Computed values

Within hybrid DFT (HSE06), a substitutional fluorine impurity (F_O) in low-density (4.75 g cm⁻³) amorphous InGaZnO4 (in place of O that was bonded to Ga at 1.84 and 2.02 Å, In at 2.25 Å and Zn at 2.35 Å, Fermi energy at the conduction band edge, with respect to ½F2 and ½O2) (remark: a learned potential made the glass; not checked against measurements; one site in one model) is found to have a defect formation energy, q = +1 of -0.61 eV.
The reaction SiMe(NMe2)3 → SiMe(NMe2)2* + NMe2* (SiMe(NMe2)3 = tris(dimethylamino)(methyl)silane) on a-HfO2 with an OH site density of 6.7 sites/nm² (1.19 nm² slab cell, gas phase at 10 Pa) was studied in transition-state theory on rev-vdW-DF2//r2SCAN+rVV10 (remark: this method missed its lab check on sticking probabilities; one patch of a glass that a learned potential made; with estimated vibrations), where its log10 of the forward rate constant from the adsorbed state (s⁻¹) at 250 °C equals -4.2.
interstitial N at the Σ9 (114)[1-10] symmetric tilt grain boundary in bcc Mo (one N atom per 0.21 nm² of boundary, pulled along its normal at 0 K with the lateral lattice held, 36-site bicrystal 4.5 Å across at its narrowest with boundaries 14 Å apart) was studied in DFT-PBEsol (remark: not checked against measurements; usually a few % past an instability), where its maximum normal stress in a first-principles tensile test equals 29.7 GPa.
the gas-phase dissociation SiF2(NEt2) → SiF2 + NEt2 was studied in ωB97M-V//ωB97X-D3(BJ) (remark: not checked against measurements), where its bond dissociation energy (BDE) at 0 K equals 1.82 eV.
The reaction O-H* + Ru(chd)(CO)3 → O-Ru(CO)3(chd·H)* (Ru(chd)(CO)3 = tricarbonyl(1,3-cyclohexadiene)ruthenium) at a full inhibitor layer of (dimethylamino)trimethylsilane (bound by SiMe3(NMe2) + H* → SiC3H9* + C2H7N; 2.8 per nm²) on a-SiO2 with an OH site density of 4.1 sites/nm² (simulation cell cross-section 1.45 nm²) was studied in optB88-vdW//r2SCAN+rVV10 (remark: not checked against measurements; from a constrained structure, not a true saddle; one patch of a glass that a learned potential made; the slab has a lower form), where its transition-state energy relative to the separated reactants equals 4.01 eV, its reaction barrier from the adsorbed state equals 4.76 eV and its ΔE‡ shift of the TS level by the inhibitor (inhibited − uninhibited, best site on each) equals 4.35 eV.
F on C's site in 3C-SiC (space group F-43m) (3C polytype, charge +2, spin 1/2, about C3v symmetry, nucleus: Si with 3 C at 1.81 to 1.82 Å, with the most spin, mean of 3 alike) was studied in PBEsol on HSE06 geometries (remark: probably depends on the cell's size), where its ∫(ρ↑ − ρ↓) dV over the atom's Voronoi cell equals 0.076 electrons.
The recoil ejection of Cl from the surface of Cl-Si(100)(2×1) with one Si-Cl bond on each dimer atom (kick 50° from the outward normal at a random open azimuth to the Cl atom, which has 1 Cl-Si bond to the surface and is outermost, 1.18 nm² cell at 0 K, one trajectory after a recoil of 5.899 eV) was studied in r2SCAN molecular dynamics, where its maximum restoring force F_max on Cl equals 2.47 eV/Å, its outward normal displacement of Cl at peak force equals 0.38 Å, its off-normal flight angle at the point of Cl escape equals 50 °, its surface-parallel component of the Cl kinetic energy at escape equals 0.60 eV, its lattice kinetic energy as the departing Cl atom clears the slab equals 0.51 eV and its largest slab-atom displacement at the moment the ejected Cl comes clear equals 0.53 Å.
An O atom (bonded to 2 In and 1 Ga; to 3 In and 1 Ga without the defect; 2.65 Å from the defect) at an O vacancy (charge +2; the missing O was bonded to 3 In and 1 Ga; nearest metals Ga at 2.1 Å, In at 2.3 Å, In at 2.4 Å, In at 2.8 Å and Zn at 2.9 Å) in amorphous In-Ga-Zn-O (In:Ga:Zn = 3:2:1) was studied in HSE06 on r2SCAN geometries (remark: such values missed their lab check; a learned potential made the glass; includes a lasting rearrangement of the glass), where its ¹⁷O quadrupolar coupling constant C_Q equals 5.19 MHz.